First-principles data

At the r2SCAN+rVV10 with HSE06 band edges level, Fd-3m TiW(111) [bcc (111)] on P63/mmc YSF(0001) (remark: this method failed a lab check: a barrier's change between two metals on one substrate) shows an electron barrier of 0.75 eV and a hole barrier of 2.78 eV. At the r2SCAN+rVV10 level, I4/mmm Pt2Si(101) on C2/m As2Te3(001) shows a shortest distance across of 2.42 Å and an interface dipole of 0.78 eV. At the r2SCAN+rVV10 level, cubic Ge(100)/cubic Si(100), lattice match 2 shows a valence offset (film less substrate) of 0.66 eV. Experimentally, the interface of Ge with Si has a valence band offset of 0.78 eV (in size, unstrained, derived from SiGe alloy core levels assumed as reference, spatially resolved EELS). At the r2SCAN with hybrid band edges level, the a-Zn0.9Hf0.1O1.1–GaN interface (remark: a learned potential made the glass; this method failed a lab check: barrier for electrons) shows an electron barrier of -0.464 eV. At the r2SCAN+rVV10 level, kesterite Cu2ZnGeTe4(001) covered by cubic LaPd3(100) shows a shortest distance across of 2.37 Å and an interface dipole of 0.26 eV. According to r2SCAN+rVV10 with HSE06 band edges, cubic BeS(100)/monoclinic Ag2SiS3(001) has a valence offset (film less substrate) of 0.33 eV and a conduction offset (film less substrate) of 1.90 eV. At the r2SCAN level, a film of Ti2Cu3 on InAlAs2(110) shows an interface energy of 0.30 J/m². At the HSE06+SOC level, the Ge/AlAs heterojunction, coherently strained to (110)-oriented AlAs (remark: this method failed a lab check: barrier for electrons) shows an electron barrier from the first layer into the second of 0.048 eV. When the interface of Ge with AlAs is measured, the conduction band offset is 0.67 eV (in size, average, amorphous or crystalline Ge on AlAs and AlAs on Ge(100), photoemission). At the r2SCAN level, a crystalline TaVN2/a-Al2O3 gate stack, interfacial oxygen 4.5 nm⁻² (remark: a learned potential made the glass) shows a work function of the parted electrode of 5.725 eV. According to a dielectric-dependent hybrid+SOC, the BaZr0.75Hf0.25O3/Ba0.5Pb0.5ZrO3 heterojunction, coherently strained to (001)-oriented Ba0.5Pb0.5SnO3 (remark: this method failed a lab check: barrier for electrons) has an electron barrier from the first layer into the second of -0.219 eV. At the r2SCAN+rVV10 level, Al(111) on a TeO2(101) substrate (remark: the interface didn't stay intact; this method failed its lab check) shows a work of separation of 2.34 J/m², a work of adhesion (at most twice the metal's surface energy) of 2.06 J/m² and a contact angle of 0 degrees. At the r2SCAN+rVV10 level, orthorhombic Ag2BaSnSe4(010) covered by hexagonal ScTe(10-10) shows a shortest distance across of 2.69 Å and an interface dipole of -0.63 eV. At the r2SCAN+rVV10 with HSE06 band edges level, a hexagonal Co(0001) contact on hexagonal BN(0001) (remark: this method failed a lab check: a barrier's change between two metals on one substrate) shows an electron barrier of 2.41 eV and a hole barrier of 3.11 eV. According to r2SCAN+rVV10, cubic AlP(110)/cubic ZnS(110) (remark: this method missed its lab check) has a conduction offset (film less substrate) of -0.23 eV. According to r2SCAN, a film of CoSn2 on 6H-SiC(000-1) has an interface energy of 1.24 J/m². According to r2SCAN+rVV10, Ni(001) on Si3N4(0001) (β-silicon nitride structure) (remark: this method failed its lab check) has a work of separation of 2.77 J/m², a work of adhesion (at most twice the metal's surface energy) of 2.77 J/m² and a contact angle of 93 degrees. At the r2SCAN+rVV10 level, Fm-3m ScS(100) on Pnnm InS(100) shows a shortest distance across of 2.38 Å and an interface dipole of -2.74 eV. At the r2SCAN+rVV10 with HSE06 band edges level, rhombohedral InF3(0001)/orthorhombic ScAlO3(110) shows a valence offset (film less substrate) of -2.37 eV and a conduction offset (film less substrate) of -2.47 eV. At the HSE06 with r2SCAN's spin-orbit shift level, a bilayer with MoO3 on top of MoSe2 (remark: unreliable, as it has next to no gap) shows a computed lower sheet's gap of 1.795 eV and a computed upper sheet's gap of 3.037 eV. At the r2SCAN with HSE06 band edges level, a film of Sc3CoC4 on ZnTe(001) (remark: this method failed its lab check) shows an electron barrier of 0.87 eV and a hole barrier of 1.09 eV. According to r2SCAN+rVV10, P41212 SiO2(101) on monolayer ZrS2 (remark: an idealized interface; this method failed its lab check) has an inverse interface capacitance with frozen ions of 3.1 m²/F and an added equivalent oxide thickness with frozen ions of 1.1 Å. According to r2SCAN with HSE06 band edges, a film of VIr on c-BN(110) (remark: this method failed its lab check) has an electron barrier of 3.04 eV and a hole barrier of 2.74 eV. According to r2SCAN+rVV10, F-43m InP(110) on Pm-3m BaZrO3(110) has a work of separation of 1.24 J/m², a shortest distance across of 2.18 Å and an interface dipole of 1.27 eV. At the HSE06+SOC level, the InAs/HgCdSe (Hg content 6.25%) heterojunction, coherently strained to (110)-oriented GaSb shows a hole barrier from the first layer into the second of 0.745 eV, a computed first layer's gap of 0.253 eV and a computed second layer's gap of 1.262 eV.